{"formula": "MnBi2O3F3", "sg": "Pc", "xc": "r2SCAN+rVV10", "formation enthalpy [eV atom⁻¹]": -2.16}
{"formula": "TcMnF6", "sg": "R-3", "xc": "r2SCAN+U", "formation enthalpy [eV atom⁻¹]": -2.69}
{"formula": "disilver trioxide (Ag2O3)", "sg": "Fdd2", "case": "spin polarisation off", "xc": "DFT-PBE", "formation enthalpy [eV atom⁻¹]": 0.03, "experiment": "Ag2O3 (Fdd2): formation enthalpy 33.9 kJ/mol (298 K)"}
{"formula": "LaRb3F6", "sg": "P42/mcm", "xc": "DFT-r2SCAN", "formation enthalpy [eV atom⁻¹]": -3.50}
{"formula": "half-Heusler BiIrHf", "sg": "F-43m", "xc": "DFT-PBE", "formation enthalpy [eV atom⁻¹]": -0.58}
{"formula": "InPBr", "sg": "P-3m1", "xc": "r2SCAN+rVV10", "formation enthalpy [eV atom⁻¹]": -0.50}
{"formula": "rhodium oxyhydroxide (RhO(OH))", "sg": "P21/m", "xc": "DFT-r2SCAN", "formation enthalpy [eV atom⁻¹]": -0.98}
{"formula": "OsSnS", "sg": "P21/c", "xc": "r2SCAN+rVV10", "formation enthalpy [eV atom⁻¹]": -0.12}